Calculated properties

compound & symmetry & system & lab value & method & remark & result \\
\hline
6H-SiC & P63mc & +1% biaxial strain in the (10-10) plane & unstrained SiC (6H, P63mc): hole mass = 1 m_e & GFN1-xTB (tight binding) & - & directional harmonic mean hole mass ⟨1/m$_h$*⟩⁻¹ 1.013 m_0 \\
InSe & I4/mcm, tetragonal & - & InSe (γ (3R), R3m): highest zone-centre phonon = 225 cm⁻¹ (single crystal, A1 nonpolar mode, Raman scattering) & GGA-PBE & without LO-TO splitting & highest phonon wavenumber at q = 0 (without LO–TO splitting) 220 cm⁻¹ \\